DFT results

clean Ru(0001) vs. a-Si<sub>3</sub>N<sub>4</sub>, σ(NH<sub>2</sub>) = 4.3 nm⁻², σ(NH) = 4.3 nm⁻², initial uptake of bis(2,4-dimethylpentadienyl)ruthenium after the inhibitor aniline (100 Pa; a full layer wherever it stays), precursor at 10 Pa by transition-state theory on r2SCAN+rVV10 (no better than guessing on published processes) (remark: this method missed its lab check on sticking probabilities; first steps on ideal surfaces, not a film's selectivity; one patch of a glass that a learned potential made; the slab has a lower form; this approach missed its lab check on selectivity; uptake on Ru(0001) may be too high) → log10 of the uptake rate on Ru(0001) over that on Si3N4 (150 °C) 10.0, log10 of the uptake rate on Ru(0001) over that on Si3N4 (250 °C) 6.4, log10 of the uptake rate on Ru(0001) over that on Si3N4 (350 °C) 4.3